Calculations on HgCd3Ge2Te8 (space group #5) with r²SCAN yield a volume of 35.4 Å³ per atom.
With LDA, we obtain for a neutral missing O atom in AlY3O (space group #221) (40-atom supercell, referenced to the pure elements) (remark: doubtful: it includes the strain energy of another functional's geometry) a formation energy of 7.21 eV.